compound	space group	case	theory	remark	result
CsCdAs	P4/nmm	-	HSE06	-	mean electron mass 0.24 electron masses
CoPtCu4	P-3m1	-	HSE06	doubtful: it includes the strain energy of another functional's geometry	energy of formation 0.0 eV per atom
Y5GeTe4	I4/m, tetragonal	(001) facet, 12.0 Å film	PBEsol	-	density of states within about 0.2 eV of the Fermi level 0.520 states/eV per atom
LaRhSb2	C2/m, monoclinic	rhodium-site palladium, 1 in 8	SevenNet-l3i5 (machine-learned potential)	-	substitution energy 0.0 eV
zinc aluminate spinel	Fd-3m, cubic	aluminum-site molybdenum, 1 in 8	r²SCAN+rVV10	-	net spin moment of the cell 3 μB; largest spin moment on one atom 1.903 μB
La2YNi2B2N3	I4/mmm	(100) surface, 7.3 Å film	r²SCAN+rVV10	-	surface energy 1.9 J/m²
Sr2Zn3O5	-	(010)-oriented slab, about 8 Å thick (on the ordered crystal's own axes), with Mg for the outermost Zn	vdW-DF-cx	-	ionization potential 4.1 eV
PdNi4	-	(100)-oriented slab, about 7 Å thick ({211} on the underlying cubic axes), with Co for the outermost Ni	N12	-	density of states within about 0.2 eV of the Fermi level 1.719 states/eV per atom; spin polarisation near the Fermi level -82.17 %; largest spin moment on one atom 1.810 μB
ordered LiGaSTe0.25Se0.75	P1, triclinic	-	PBEsol	-	energy of formation -0.9 eV per atom
BiSeBr (bismuth selenobromide)	-	neutral vacant bismuth site in a sheet, 36-atom cell	PBEsol	doubtful	ionization potential 6.5 eV
K3Ir2O6	R-3, rhombohedral	neutral vacant iridium site (site 2 of 3), 44-atom cell	PBEsol	-	net spin moment of the cell 3 μB
La5Ga2	C2/c	-	PET-OMAD-S (machine-learned potential)	-	energy of formation -0.4 eV per atom